Calculated properties

HSE06 hybrid DFT run on Sr6AsPSb2 [Pmm2, No. 25] finished: enthalpy of formation = -1.19 eV atom⁻¹
r2SCAN meta-GGA run on YPt2Ge2 [P4/nmm, No. 129] finished: lattice parameter a = 4.287 Å, lattice parameter c = 10.04 Å, density = 11.24 g cm⁻³, average nearest-neighbour interatomic distance = 2.623 Å, shortest interatomic distance = 2.420 Å
r2SCAN meta-GGA run on (10-10) In2AlN3 surface [P-3m1, No. 164], 13.6 Å film finished: average nearest-neighbour interatomic distance = 2.116 Å, slab thickness d between the centres of the outermost atoms = 12.97 Å, shortest interatomic distance = 1.889 Å
r2SCAN meta-GGA run on Ca4Pd2Au [R-3m], neutral Pd vacancy, 28-atom cell finished: DOS near E_F (about ±0.4 eV) = 0.523 states/eV per atom
PBEsol+DMFT run on La2ZnRhO6 [P21/c], (010) surface, 8.5 Å film finished: largest screened d-shell local moment in the paramagnetic phase = 0.769 Bohr magnetons, maximum equal-time d-shell moment = 1.399 Bohr magnetons
HSEsol run on (10-11) MgHfO3 surface [R-3, No. 148], 13.1 Å film (remark: doubtful: it includes the strain energy of another functional's geometry) finished: specific surface energy = 1.66 J m-2
HSE06 hybrid DFT run on CaCo3V4O12 [Im-3, No. 204], point defect Cl_O, 1 in 24 (remark: doubtful: the cell isn't fully relaxed) finished: DOS near E_F (about ±0.4 eV) = 0.063 states/eV per atom, degree of spin polarisation around E_F = 99.98 %, total magnetization of the cell = 19 Bohr magnetons, maximum atom-resolved spin moment = 2.694 Bohr magnetons
N12 run on Ti2Ru3Sb2 [R3m], (11-20) surface, 10.9 Å film finished: E_vac − E_VBM = 3.75 eV
HISS run on (101) NbSiSb surface [P4/nmm, No. 129], 9.9 Å film finished: DOS near E_F (about ±0.2 eV) = 0.443 states/eV per atom
PET-OMat-S+D3(BJ) (machine-learned potential) run on YClBr2 [C2/m, No. 12] finished: enthalpy of formation = -2.33 eV atom⁻¹
GGA-PBEsol run on Cd3S2Te [Fdd2, No. 43] finished: atomic volume = 27.5 Å³ per atom
r2SCAN meta-GGA run on ReAl12 [Im-3, No. 204], point defect In_Al, 2.08% In finished: DOS near E_F (about ±0.4 eV) = 0.247 states/eV per atom
HSE06+D3 run on GaBNP [C2/m], sheet, 5 layers finished: calculated bandgap energy = 2.13 eV
vdW-DF2 run on (100) MgPtIn4 surface [I4/mcm, No. 140], 6.9 Å film finished: work function = 4.25 eV
HSE06 hybrid DFT run on LaAuGa2 [R-3m, No. 166], point defect V_La×, 32-atom cell, from the pure elements (remark: doubtful: it includes the strain energy of another functional's geometry) finished: formation energy = 4.02 eV
GGA-PBEsol run on SrNi4P2, (001)-cut slab, about 9 Å thick (on the ordered crystal's own axes) finished: lattice parameter a = 10.27 Å, unit-cell edge length b = 10.27 Å, average nearest-neighbour interatomic distance = 2.328 Å, thickness d from the bottommost to the topmost atom = 8.053 Å
DFT-LDA run on CuH6N2Br [C2/c, No. 15], point defect As_N, 1 in 12 finished: calculated widest gap in the density of states around E_F = 2.055 eV, calculated E_LUMO − E_HOMO = 2.055 eV
HISS run on In4Ga2Te3Se3 [Cm, No. 8], nanosheet, 1 layer (remark: doubtful) finished: conduction band minimum below the vacuum level = 3.86 eV
HSE06 hybrid DFT run on Hf2AlN MAX phase (remark: doubtful: it includes the strain energy of another functional's geometry) finished: enthalpy of formation = -1.13 eV atom⁻¹
HSE06+D3(BJ) run on NbSnS2Se2 [P-3m1, No. 164] finished: DOS near E_F (about ±0.4 eV) = 0.252 states/eV per atom
r2SCAN meta-GGA run on Hf4SiN2 [Cmcm, No. 63], point defect V_Si×, 42-atom cell finished: average outward breathing displacement of the defect's nearest neighbours = -0.079 Å, greatest distance moved by any host atom = 0.166 Å
HSE06 hybrid DFT run on In2GaAlAs4 [P-4m2] finished: calculated widest gap in the density of states around E_F = 1.036 eV, calculated E_LUMO − E_HOMO = 1.036 eV
GGA-PBEsol run on AlGaTiO5 [Cmc21] finished: enthalpy of formation = -2.75 eV atom⁻¹
r2SCAN meta-GGA run on GaAlS3 [Cmc21], sheet, 1 layer (remark: doubtful: it includes the strain energy of another functional's geometry) finished: enthalpy of formation = -1.03 eV atom⁻¹
HISS run on Na3CoO2 [P4_2/mnm, No. 136] finished: maximum atom-resolved spin moment = 1.857 Bohr magnetons
HSE06 hybrid DFT run on La2PtGa [P21/m], (010) surface, 6.5 Å film finished: calculated bandgap energy = 0.00 eV
SevenNet-l3i5 (machine-learned potential) run on Ni3Sn7 [Im-3m, No. 229], point defect Sn_Ni×, 40-atom cell, Sn-rich finished: formation energy = 0.93 eV
AM05 run on La2In2Zn2TeSe5 [Pm, No. 6] finished: m_e* = 0.33 mₑ
HSE06 hybrid DFT run on V5B2Ge [Fmmm], Ga substituting for Ge, 1 in 4 finished: DOS near E_F (about ±0.4 eV) = 0.339 states/eV per atom
GGA-PBEsol run on Zr2TiS6, point defect V_Zr× in a sheet, 27-atom cell, from the pure elements finished: formation energy = 6.40 eV
HSE06 hybrid DFT run on Hf3NbC4 [Cmmm, No. 65], point defect V_C× (next to 5 Hf and 1 Nb), 32-atom cell finished: DOS near E_F (about ±0.4 eV) = 0.178 states/eV per atom
rVV10 run on Na2US3 [C2/m, No. 12] finished: magnetization M = 0.33 Bohr magnetons per atom